Formula  Functional  Remark  Thermochemical threshold energy at 0 K [eV]
gas-phase dissociative electron attachment e⁻ + Al(NMe2)3 → Al(NMe2)2 + NMe2⁻  B2GP-PLYP-D3(BJ)//ωB97X-D3(BJ)  not checked against measurements  3.51
dissociative attachment process e + InCl₂(NH₃) → Cl⁻ + InCl(NH₃) in the gas phase  r2SCAN-D4//ωB97X-D3(BJ)  not checked against measurements  -1.08
the gas-phase dissociative electron attachment e⁻ + AsH(vinyl) → As(vinyl)⁻ + H  CCSD(T)//ωB97X-D3(BJ)  not checked against measurements  1.85
dissociative ionization of gaseous P(OH) by electron impact yielding P⁺ + OH + 2 e⁻  ωB97M-V//ωB97X-D3(BJ)  not checked against measurements  14.07
electron-attachment-induced fragmentation of vapor-phase GeF₂Br₂ into GeFBr₂⁻ and neutral F  CCSD(T)//ωB97X-D3(BJ)  not checked against measurements  1.34
dissociative attachment process e + MgH(OH) → H⁻ + Mg(OH) in the gas phase  ωB97M-V//ωB97X-D3(BJ)  not checked against measurements  2.32
electron-attachment-induced fragmentation of vapor-phase NbOBr into NbO⁻ and neutral Br  B2GP-PLYP-D3(BJ)//ωB97X-D3(BJ)  not checked against measurements; spin-contaminated  2.90
dissociative attachment process e + YCl₃(CO) → Cl⁻ + YCl₂(CO) in the gas phase  ωB97M-V//ωB97X-D3(BJ)  not checked against measurements  1.55
the gas-phase dissociative electron attachment e⁻ + CrO2 → CrO + O⁻  CCSD(T)//ωB97X-D3(BJ)  not checked against measurements; some of this molecule's thresholds have a large triples correction  4.19
dissociative ionization of gaseous HOBr into OH + Br⁺ + 2 e⁻ by electron impact  r2SCAN-D4//ωB97X-D3(BJ)  not checked against measurements  13.86
gas-phase DEA channel ZrCl(OH)₂ + e⁻ → ZrCl(OH) + OH⁻  ωB97M-V//ωB97X-D3(BJ)  not checked against measurements; a ground state's spin is unsure  4.01
the gas-phase dissociative ionization e⁻ + Ni(NMe2) → Ni + NMe2⁺ + 2 e⁻  ωB97M-V//ωB97X-D3(BJ)  not checked against measurements; the double hybrid and the other functionals disagree; a ground state's spin is unsure; the ion is taken intact, though it has a lower isomer  11.06
gas-phase dissociative electron attachment e⁻ + AlPhCl → AlCl⁻ + Ph  CCSD(T)//ωB97X-D3(BJ)  not checked against measurements  1.76
gas-phase ion-pair formation e⁻ + Ta(NEt2) → Ta⁻ + NEt2⁺ (rearranged) + e⁻  B2GP-PLYP-D3(BJ)//ωB97X-D3(BJ)  not checked against measurements; spin-contaminated; an atom's spin-orbit lowering may be too small  8.86
gas-phase dissociative attachment (e + Ir(CO)(NO) → NO + Ir(CO)⁻)  ωB97M-V//ωB97X-D3(BJ)  not checked against measurements  1.14
gas-phase dissociative electron attachment e⁻ + Ti(allyl)Cl3 → Ti(allyl)Cl2 + Cl⁻  r2SCAN-D4//ωB97X-D3(BJ)  not checked against measurements  0.12
gas-phase ion-pair formation e⁻ + MgHEt → MgH⁺ + C2H5⁻ + e⁻  B2GP-PLYP-D3(BJ)//ωB97X-D3(BJ)  not checked against measurements  9.65
dissociative ionization of gaseous Si₂H₅ into SiH₃SiH + H⁺ + 2 e⁻ by electron impact  CCSD(T)//ωB97X-D3(BJ)  not checked against measurements  16.61
dissociative attachment process e + RhFCl₂ → Cl⁻ + RhFCl in the gas phase  r2SCAN-D4//ωB97X-D3(BJ)  not checked against measurements  -0.98
dissociative attachment process e + SiHFClI → Cl⁻ + SiHFI in the gas phase  r2SCAN-D4//ωB97X-D3(BJ)  not checked against measurements  1.06
electron-impact ion-pair formation from gas-phase SbF₂Cl giving SbFCl⁺ and F⁻  CCSD(T)//ωB97X-D3(BJ)  not checked against measurements  9.94
gas-phase dissociative electron attachment e⁻ + Sb(NMe2)3 → Sb(NMe2)2 + NMe2⁻  B2GP-PLYP-D3(BJ)//ωB97X-D3(BJ)  not checked against measurements  1.90
NCO⁻ formation from gaseous Te(NCO)₂ by electron-induced ion-pair dissociation, leaving Te(NCO)⁺  r2SCAN-D4//ωB97X-D3(BJ)  not checked against measurements  7.67
gas-phase dissociative ionization e⁻ + SnMe(SiH3) → SnMe + SiH3⁺ + 2 e⁻  ωB97M-V//ωB97X-D3(BJ)  not checked against measurements  10.17